{"formula": "La2NiPtGe4", "sg": "C2/m", "case": "2 + 2 superlattice", "xc": "DFT (PBEsol)", "volume [Å³/atom]": 19.7}